Computed values

1. rhombohedral Dy₂O₃ [R3̄c]: r2SCAN meta-GGA conduction-band effective mass 0.48 m_e